Computed values

Calculations on Si2GeO6 in C2 with DFT-HSE06 yield an energy of mixing from SiO2 and GeO2 in the P3221 structure of 8.179 meV/atom.